First-principles data

compound	system	theory	remark	isotropic ¹¹⁹Sn hyperfine coupling constant A_iso [MHz]	¹¹⁹Sn dipolar hyperfine coupling T (A∥ = a_iso + 2T) [MHz]
rutile tin(IV) oxide	Sb_Sn-Zn_Sn associate, charge +1, spin 1, about C1 symmetry, nucleus: Sn with 6 O at 2.00 to 2.14 Å, 2.14 Å from the atom with the most spin	r²SCAN on HSE06 geometries	the isotropic part lacks core polarization	77.9	2.66